Calculated properties

1. P42/nmc HfO2(100) on P6222 CrSi2(10-10): r2SCAN+rVV10 shortest distance across 1.76 Å
2. Pnma Ni3B(011) on R3m GeTe(11-20): r2SCAN+rVV10 shortest distance across 2.28 Å, interface dipole 0.17 eV
3. film of chalcopyrite MgGeAs2(100) on hexagonal ZnO(10-10): r2SCAN+rVV10 with HSE06 band edges valence offset (film less substrate) 2.45 eV, conduction offset (film less substrate) 1.44 eV
4. film of orthorhombic BeSiN2(100) on zircon-type ZrSiO4(110): r2SCAN+rVV10 with HSE06 band edges valence offset (film less substrate) 3.50 eV, conduction offset (film less substrate) 3.51 eV
5. tetragonal MoO2(100)/monoclinic Y2Si2O7(110) junction: r2SCAN+rVV10 (remark: this method failed a lab check: work of separation) work of separation 1.06 J/m²
6. Ba3Al electrode on amorphous HfO2: r2SCAN with HSE06 band edges (remark: a learned potential made the glass; doubtful) hole barrier 4.67 eV
7. Nb3Al electrode on amorphous HfO2: r2SCAN (remark: a learned potential made the glass) work function of the parted electrode 3.841 eV, unrelaxed work of separation 2.652 J/m²
8. C substituting for As at the Ag(110)/GaAs(110) interface, 2.2×10¹⁴ per cm²: r2SCAN (remark: a lone dopant may differ; an idealized interface; this method failed its lab check on Si and Ge) electron barrier 0.77 eV, hole barrier 0.19 eV
9. tetragonal Sn(100)/monoclinic Ta2O5(100) junction: r2SCAN+rVV10 (remark: this method failed a lab check: work of separation) work of separation 0.46 J/m²
10. AgMg(110)/Al-ended AlB2(10−14) stack: r2SCAN+rVV10 (remark: this method failed its lab check) work of separation 2.01 J/m², work of adhesion (at most twice the metal's surface energy) 2.01 J/m²
11. I4/mmm Ba2ZrS4(001) on R-3m SrZrN2(10-14): r2SCAN+rVV10 work of separation 0.61 J/m², shortest distance across 2.91 Å, interface dipole 0.30 eV
12. B1 MgO(100)/rutile-type RuO2(100) junction: r2SCAN+rVV10 (remark: this method missed its lab check) electronic permittivity of the film along the normal 3.02
13. NiAl(110)/YF3(001) stack: r2SCAN+rVV10 spacing 1.97 Å
14. crystalline CuMo on amorphous HfO2 with 4.5 O/nm² between them: r2SCAN (remark: a learned potential made the glass) work function of the parted electrode 5.059 eV, unrelaxed work of separation 2.386 J/m²
15. film of tetragonal LaCuOS(001) on anti-K2NiF4-type Ca4P2O(001): r2SCAN+rVV10 with HSE06 band edges valence offset (film less substrate) -0.61 eV, conduction offset (film less substrate) 0.21 eV
16. Nb4N5 on Ga2AsP(110): r2SCAN with HSE06 band edges (remark: this method failed its lab check) electron barrier 1.22 eV, hole barrier 0.59 eV
17. Pt3Sn(111)/AlN(10−10) stack: r2SCAN+rVV10 (remark: this method failed its lab check) work of separation 2.51 J/m², work of adhesion (at most twice the metal's surface energy) 2.51 J/m², contact angle 62 degrees
18. W5Si3/InP(110) metal-semiconductor junction: r2SCAN with HSE06 band edges (remark: this method failed its lab check) electron barrier 0.27 eV, hole barrier 1.07 eV
19. orthorhombic Pd3S(111)/cubic SrZrO3(100): r2SCAN+rVV10 with HSE06 band edges (remark: this method failed a lab check: a barrier's change between two metals on one substrate) electron barrier 2.58 eV, hole barrier 2.27 eV
20. CsCl-type VTc(100)/chalcopyrite AgInTe2(001) junction: r2SCAN+rVV10 shortest distance across 2.63 Å, interface dipole -1.33 eV
21. CoAl/CdZnTe2(110) metal-semiconductor junction: r2SCAN interface energy 1.31 J/m²
22. YScO3–Ba0.5Sr0.5GeO3 heterointerface, (001) orientation, at the in-plane lattice constant of SrTiO3: a dielectric-dependent hybrid + SOC hole barrier from the first layer into the second -0.227 eV, computed first layer's gap 6.835 eV, computed second layer's gap 1.416 eV
23. Si/amorphous Al2Zr2O7 interface: dielectric-dependent PBE0 (remark: a learned potential made the glass; this method failed its lab check) computed insulator gap 6.334 eV
24. crystalline ScVC2 electrode on amorphous ZrO2, with 2 interfacial O atoms per nm²: r2SCAN (remark: a learned potential made the glass; this method failed its lab check) effective work function 3.547 eV
25. cubic Nb3Pt(111)/trigonal CaMg2As2(0001) junction: r2SCAN+rVV10 (remark: this method failed a lab check: work of separation) work of separation 2.49 J/m²
26. Sb(0001) on Ta-ended TaN(0001) (tungsten carbide structure): r2SCAN+rVV10 work of separation 2.11 J/m², work of adhesion (at most twice the metal's surface energy) 0.60 J/m², contact angle 0 degrees, spacing 2.41 Å
27. Tl(0001)/LiNbO3(11−20) stack: r2SCAN+rVV10 (remark: this method failed a lab check: a work of adhesion's change between two substrates) work of separation 0.40 J/m², work of adhesion (at most twice the metal's surface energy) 0.40 J/m², contact angle 99 degrees
28. film of tetragonal Pb2ZrTiO6(110) [perovskite (100)] on B1 KF(100): r2SCAN+rVV10 with HSE06 band edges valence offset (film less substrate) 4.73 eV
29. TiSi2/InAs(001) metal-semiconductor junction: r2SCAN interface energy 1.09 J/m²
30. In0.875Ga0.125As/InAs0.8125P0.1875 on GaSb(001): HSE06 + SOC electron barrier from the first layer into the second 0.094 eV, hole barrier from the first layer into the second 0.081 eV, computed first layer's gap 0.218 eV, computed second layer's gap 0.393 eV
31. NiSi2/SiGe(110) metal-semiconductor junction: r2SCAN interface energy 0.98 J/m²
32. Ti(10-11)/1L-PbI2 contact: r2SCAN+rVV10 (remark: the sheet didn't stay whole) unrelaxed work of separation 3.175 J/m², spacing 2.11 Å, work function of the contact 4.212 eV, change of vacuum level on adding the sheet 0.715 eV